An O atom (neighbours Zn at 2.03 Å (which has 4 O), In at 2.12 Å (6 O), In at 2.26 Å (6 O), In at 2.42 Å (5 O); 3.22 Å from the defect) at interstitial H (charge -1; as H on metal; nearest metals In at 1.8 Å, Zn at 1.9 Å, Zn at 2.1 Å, Zn at 2.3 Å and In at 3.2 Å) in amorphous InGaZnO4 (cooled at 3 K/ps) was studied in r²SCAN (remark: not checked against measurements; a learned potential made the glass; usually not the lowest form at this charge; includes a lasting rearrangement of the glass; without the cell's charged background, about 0.2 eV higher per unit of positive charge; with the core hole its sign may differ), where its initial-state O 1s binding-energy shift (relative to its element's mean in the defect-free film) equals 0.13 eV and its initial-state O 1s binding-energy shift (relative to the same atom without the defect) equals 0.56 eV.